The reaction Si2H6 → SiH3* + SiH3* on amorphous HfO2 with 6.7 OH per 100 Å² of surface (1.19 nm² cell, gas at 10 Pa) was studied in transition-state theory on ωB97M-V//r²SCAN+rVV10 (remark: r2SCAN+rVV10 missed its lab check on sticking probabilities; one patch of a glass that a learned potential made; other bonds change too; the product can fall back, so it assumes a further step that takes 1 s; with estimated vibrations), where its base-10 logarithm of the per-site net rate in s⁻¹ at 150 °C, assuming no competing reactions equals -6.2, its base-10 logarithm of the per-site net rate in s⁻¹ at 250 °C, assuming no competing reactions equals -7.6, its base-10 logarithm of the per-site net rate in s⁻¹ at 350 °C, assuming no competing reactions equals -8.6 and its base-10 logarithm of the per-site net rate in s⁻¹ at 450 °C, assuming no competing reactions equals -9.2.